substrate-free 1L 2H-WSe2 containing an intralayer Al interstitial / dielectric-dependent range-separated hybrid r²SCAN / favoured charge state q for E_F in the middle of the gap 0.00 e / maximum stable defect charge q_max 1 e / most negative thermodynamically stable charge -1 e
isolated oxygen adatom on an unsupported 2H-MoS2 monolayer / HSE06 hybrid DFT / favoured charge state q for E_F in the middle of the gap 0.00 e / sole stable charge state 0.00 e
W-site Mo in free-standing 2H-WS2 single layer / rev-vdW-DF2 / favoured charge state q for E_F in the middle of the gap 0.00 e